Calculated properties

- rhombohedral Sr2ScRuO6 in R-3: HSE03 net magnetic moment μ 0.30 μB/atom
- hexagonal MoRu in P-6m2, (11-20)-oriented surface, 9.7 Å slab: DFT-PBE average nearest-neighbor distance 2.607 Å, slab thickness between the outermost nuclei 8.034 Å, minimum interatomic distance 2.557 Å
- InGaAl2P4 in R3m: GFN1-xTB (tight binding) V/N 22.7 A^3/atom
- tetragonal Hf4N3 in I4/mmm, (100)-oriented surface, 6.7 Å slab: DFT-PBEsol average DOS within approximately ±0.2 eV of the Fermi level 0.548 states/eV per atom